Computed values

| Crystal | System | Theory | Remark | Segregation energy relative to the film center (negative = favorable) [eV per Si] |
|---|---|---|---|---|
| m-Hf₀.₅Zr₀.₅O₂ (001) slab in vacuum (P21/c, 6 cation layers) | Hf and Zr in alternate planes, 2×1 cell, bare, doped with 1 Si for Hf per 53 Å² cell, dopants in the second cation layer at the face with the lower vacuum level before doping | LDA on r²SCAN+rVV10 geometries | the same calculation in r2SCAN+rVV10 missed its lab check | 0.043 |
| freestanding (010)-oriented HfO₂ thin film 6 cation layers thick, cut from the ferroelectric orthorhombic Pca2_1 phase | polar axis c, 2×1 cell, bare, doped with 1 Si for Hf per 53 Å² cell, dopants in the second cation layer at the face with the higher vacuum level before doping | PBEsol on r²SCAN+rVV10 geometries | the same calculation in r2SCAN+rVV10 missed its lab check | -0.502 |